At the DFT-r2SCAN level, HfZrPd12In2 (I4/mmm, no. 139) shows a near-Fermi-level density of states (DOS, window half-width ≈ 0.4 eV) of 0.365 states/eV per atom and an enthalpy of mixing ΔH_mix from the P4/mmm end members HfPd6In and ZrPd6In of -0.055 meV per atom.
At the MS-PBEl level, the neutral V_Pd defect (site 2 of 4) in Y3Pd8Cu (Cm, no. 8) (36-site supercell, all Δμ = 0 relative to the elemental phases) (remark: doubtful: it includes the strain energy of another functional's geometry) shows a defect formation energy of 2.1 eV.
At the r2SCAN+SOC level, the (101) surface of Ir2PdGa3 (P4/mmm) (11.2 Å film) shows a work function Φ of 4.3 eV.
According to HSE12s+SOC, Ca2RhAl3 (R-3m) has a near-Fermi-level density of states (DOS, window half-width ≈ 0.4 eV) of 0.408 states/eV per atom.
At the DFT-r2SCAN level, Y3Pt2Ni (P4/mmm) shows a calculated band gap of 0.0 eV.
According to rMS-RPBEl, Mg2Sc2Ag3 (10-11) (R-3m, no. 166) (8.1 Å slab) has a near-Fermi-level density of states (DOS, window half-width ≈ 0.2 eV) of 0.682 states/eV per atom.
At the r2SCAN+SOC level, Ta3WMo2 (100) (Cmmm, no. 65) (6.9 Å slab) shows a calculated band gap of 0.0 eV.
According to DFT-HSE06, Ag13In2 (P-1) has a near-Fermi-level density of states (DOS, window half-width ≈ 0.4 eV) of 0.239 states/eV per atom.
According to DFT-r2SCAN, VRu2Zn (P4/mmm, no. 123) has a near-Fermi-level density of states (DOS, window half-width ≈ 0.4 eV) of 0.654 states/eV per atom.
According to DFT-PBEsol, MnBiNbO5 (P1, no. 1) has a largest on-site spin moment of 4.103 μ_B.
At the PET-OMAD-S (machine-learned potential) level, Y5InAl4 (P4/mmm) shows an elastic stiffness constant C44 of 60.29 GPa and a polycrystalline Poisson's ratio ν (Hill average) of 0.276.
At the DFT-HSE06 level, OsTlO3 (11-20) (R-3, no. 148) (10.7 Å slab) (remark: doubtful: the gap is so narrow that the bands may be crossed or inverted) shows a calculated band gap of 0.1 eV.
According to DFT-HSE06, the Ge_Sb defect (site 5 of 5) in In7P2Sb5 (P1, no. 1) (1/10 substitution) (remark: doubtful: it includes the strain energy of another functional's geometry) has a substitution energy of 1.1 eV.
At the MS0 level, Ca3YHf2As6 (010) (C2/m, no. 12) (11.9 Å slab) shows a work function Φ of 4.5 eV.
According to HISS, Ba8Ca (I4/mmm, no. 139) has a calculated band gap of 0.0 eV.
At the r2SCAN-L level, Mg substituting for Cr (14-fold site) in Cr (Pm-3n) (1 in 32) shows a near-Fermi-level density of states (DOS, window half-width ≈ 0.4 eV) of 0.852 states/eV per atom.
According to vdW-DF2, Mg2Cd2S3Te (11-20) (P3m1, no. 156) (4.2 Å slab) (remark: doubtful: it includes the strain energy of another functional's geometry) has a surface energy per unit area of 0.3 J m-2.
According to DFT-PBEsol, the Li_Si defect in hexagonal CrSi2 (1/18 substitution) (remark: doubtful) has a substitution energy of 1.0 eV.
According to r2SCAN-L, the Ge_Si defect in MnAlSi (I4mm, no. 107) (1/16 substitution) has a calculated widest gap in the density of states around E_F of 0.655 eV and a calculated E_LUMO − E_HOMO of 0.655 eV.
At the PBEsol+DMFT level, PtPd3Cu3 (R-3, no. 148) shows a largest paramagnetic-state d-shell local moment at long times of 0.052 μ_B, a maximum instantaneous local moment of a d shell of 0.652 μ_B and a ratio of the quasiparticle effective mass to the band mass of 1.040.
At the DFT-r2SCAN level, CaScB4 (11-20) (P6/mmm, no. 191) (6.3 Å slab) shows a surface energy per unit area of 2.1 J m-2.
At the PET-OMat-S (machine-learned potential) level, Sn3GeSi2 (I-4m2, no. 119) shows an average volume per atom of 29 Å³/atom.
At the DFT-r2SCAN level, γ-CuTi-type TiAg (101) (13.5 Å slab) (remark: doubtful) shows a near-Fermi-level density of states (DOS, window half-width ≈ 0.2 eV) of 0.691 states/eV per atom.
At the PET-OMat-S (machine-learned potential) level, Ni3Cu (110) (P4/mmm, no. 123) (5.2 Å slab) shows a surface energy per unit area of 2.3 J m-2.
At the MS-PBEl level, the Mg_Ru defect in WC-type RuB (1/18 substitution) (remark: doubtful: it includes the strain energy of another functional's geometry) shows a substitution energy of 2.7 eV.
At the PET-OMat-S (machine-learned potential) level, Pd2Au3CuSn6 (C2/m, no. 12) shows a B_0 of 81 GPa.
According to HSE12s, Sn3Ge4C (P3m1, no. 156) has a near-Fermi-level density of states (DOS, window half-width ≈ 0.4 eV) of 0.100 states/eV per atom.
According to DFT (LDA), Nb2Se8ICl (P1) (remark: doubtful: it includes the strain energy of another functional's geometry) has a formation energy of -0.6 eV/atom.
According to DFT-PBEsol, Ba2CaTaO6 (010) (C2/m, no. 12) (11.9 Å slab) has a surface energy per unit area of 1.0 J m-2.
At the PET-OMat-S (machine-learned potential) level, CuAgHgSiS4 (Pc, no. 7) shows an average volume per atom of 21 Å³/atom.
According to DFT-HSE06, Au2InBi (P-6m2) has an average volume per atom of 24 Å³/atom.
According to MVS, the Se_O defect in alpha-cristobalite GeO2 (1/16 substitution) has a calculated widest gap in the density of states around E_F of 3.468 eV and a calculated E_LUMO − E_HOMO of 3.468 eV. In experiments on undoped GeO2 (rutile, P42/mnm), the optical gap is 5.35 eV (direct-allowed transition).